First-principles data

At the PBEsol level, the (100) LaCoO3 surface (Pnma) (slab thickness = 10.6 Å) shows a magnetic moment of 0.22 μB/atom.
At the HSEsol level, a two-dimensional (2D) nanosheet of CrSeI (Pmmn) (1 monolayer) shows an ionization potential of 6.11 eV.
At the PBEsol level, MgAu8Al2 (P-1) shows a density of states within about 0.4 eV of the Fermi level of 0.243 states/eV per atom.
According to r2SCAN, the (11-20) Sc3GeS2 surface (P-3m1) (slab thickness = 7.4 Å) has a work function of 3.68 eV.
According to LDA, the (110) Zr3Fe2Ir surface (P4/mmm) (slab thickness = 9.0 Å) has a magnetic moment of 0.23 μB/atom.
According to HSE06, a neutral In monovacancy (VIn) (next to 2 As and 2 P) in In5N2PAs2 (Imm2) (supercell of 30 atoms) has a density of states within about 0.4 eV of the Fermi level of 0.230 states/eV per atom.
At the PET-OMat-S (machine-learned potential) level, a Cd substitutional on Sc (CdSc) in Sc2InAlN4 (Cmmm) (1 out of 8) shows a substitution energy of 6.14 eV.
According to SCAN+rVV10, the (110) Y4ScSe4 surface (I4/m) (slab thickness = 18.5 Å) (remark: doubtful: it includes the strain energy of another functional's geometry) has a surface energy of 0.94 J/m2.
At the HSE06 level, a neutral S monovacancy (VS) in Y8PSe4S3 (R-3m) (32-site supercell, all Δμ = 0 relative to the elemental phases) (remark: doubtful: it includes the strain energy of another functional's geometry) shows a formation energy of 4.63 eV.
At the MGGAC level, CaPtAuAl2 (P4/nmm) shows a density of states within about 0.4 eV of the Fermi level of 0.484 states/eV per atom.
At the AM05 level, the (11-20) Sn3P4 surface (R-3m) (slab thickness = 4.1 Å) (remark: doubtful: it includes the strain energy of another functional's geometry) shows a surface energy of 0.40 J/m2.
At the PBEsol level, an In substitutional on Cd (InCd) (next to 4 Te) in Cd4ZnSeTe4 (I-4m2) (1 out of 20) (remark: doubtful) shows a substitution energy of 0.82 eV.
At the r2SCAN level, a Sb substitutional on Zn (SbZn) in Zn2Ti3O8 (C2/m) (1 out of 4) shows a theoretical gap between filled and empty levels of 0.164 eV.
According to vdW-DF2, a Ta substitutional on Hf (TaHf) in monoclinic HfMo2O8 (C2/c) (1 out of 4) (remark: doubtful: it includes the strain energy of another functional's geometry) has a substitution energy of 2.84 eV.
At the r2SCAN level, a P substitutional on Se (PSe) in Pd5Se2 (P-1) (1 out of 8) shows a lattice constant a of 5.559 Å, a lattice constant b of 5.965 Å, a lattice constant c of 7.497 Å, a mean distance from the doped site to its 7 nearest neighbours of 2.353 Å and a change in volume per atom of -0.868 %.
According to PBEsol, a Cl substitutional on F (ClF) (2-fold site) in Rb2TiF5 (P4/mmm) (1 out of 20) has a substitution energy of 2.70 eV.
According to PET-OMat-S (machine-learned potential), a Ga substitutional on In (GaIn) in La2Pt2In (P4/mbm) (1 out of 6) has a substitution energy of 0.24 eV.
According to mBEEF, a Sb substitutional on Te (SbTe) in Sc2GeTe (R-3m) (1 out of 7) has a density of states within about 0.4 eV of the Fermi level of 0.242 states/eV per atom.
At the HSE06 level, a neutral Sb monovacancy (VSb) in Y5Au2Sb (I4/mcm) (32-site supercell, all Δμ = 0 relative to the elemental phases) (remark: doubtful: it includes the strain energy of another functional's geometry) shows a formation energy of 4.00 eV.
At the PBEsol level, fluorite-type NiSi2 shows a density of states within about 0.4 eV of the Fermi level of 0.276 states/eV per atom.
According to r2SCAN, the (110) surface of NbW2Mo4 (Fmmm) (3.9 Å film) has a theoretical band gap of 0.00 eV.
According to HISS, the (010) Rb2Cd2OSe2 surface (C2/m) (slab thickness = 4.3 Å) has an electron affinity of 1.16 eV.
At the LDA level, the (11-20) CsICl6 surface (R-3m) (slab thickness = 20.0 Å) shows an electron affinity of 5.74 eV.
According to HSE06, the (001) Te surface (Pm-3m) (slab thickness = 6.5 Å) (remark: doubtful) has a density of states within about 0.2 eV of the Fermi level of 0.673 states/eV per atom.